First-principles data

According to HSE06+D3, C7H3ClN2O2 in P-1 (+1.5% biaxial strain in the (001) plane) has a longest H bond length in the first coordination shell of 1.083 Å and a strain along the (001) plane normal of -1.187 %. According to HSE06+D3, C14H4Br10 in P-1 (at 1 GPa) has a longest H bond length in the first coordination shell of 1.090 Å and a relative volume change of -9.086 %. According to r²SCAN+D3(BJ), C4H5N3O5 in P-1, #2 (at 3 gigapascals) has a longest H bond length in the first coordination shell of 1.074 Å and a relative volume change of -11.27 %. At the r²SCAN+D3(BJ) level, C4H10Br2CuN10 in P-1, #2 (at 4 gigapascals) shows a longest H bond length in the first coordination shell of 1.087 Å and a relative volume change of -13.19 %. At the r²SCAN+D3(BJ) level, C8H10N2O6 in P1, #1 (uniaxial [100] strain of +1.2%) shows a longest H bond length in the first coordination shell of 1.097 Å and a mean transverse normal strain of -0.392 %. According to r²SCAN+D3(BJ), C12H14Ru in P212121, #19 (at 4.5 gigapascals) has a longest H bond length in the first coordination shell of 1.097 Å and a relative volume change of -16.25 %. According to r²SCAN+D3(BJ), C14H10Cl4FeO2S7 in P-1, #2 has a longest H bond length in the first coordination shell of 1.093 Å. According to r²SCAN+D3(BJ), C2H8N4O3 in P21/c, #14 (at 2 gigapascals) has a longest H bond length in the first coordination shell of 1.032 Å and a relative volume change of -7.920 %. According to HSE06+D3, C6H8N10O10 in P-1 (at 1.5 GPa) has a longest H bond length in the first coordination shell of 1.027 Å and a relative volume change of -7.007 %. At the r²SCAN+D3(BJ) level, C10H10Cl2HgN6O2 in P-1, #2 shows a longest H bond length in the first coordination shell of 1.084 Å. At the r²SCAN+D3(BJ) level, C14H4S12 in P-1 shows a longest H bond length in the first coordination shell of 1.084 Å. According to r²SCAN+D3(BJ), C31H16Br2N9 in P-1, #2 has a longest H bond length in the first coordination shell of 1.090 Å.